6-atom zinc cluster adsorbed on the α-cristobalite SiO$_{2}$(101) surface bearing 2.4 trimethylsiloxy and 2.4 OH groups per nm², minimum-energy surface-parallel geometry
functional: r²SCAN+rVV10
remark: the flat form isn't level
shortest Zn-Zn distance in the cluster: 2.55 angstrom
shortest distance to a surface H atom: 2.51 angstrom
cluster net charge from Bader analysis: 0.10 e
Hirshfeld-partitioned net spin moment on the supported cluster: 0.0 μB
adhesion energy from a single-point free-cluster reference at the supported geometry (positive if bound): 0.63 eV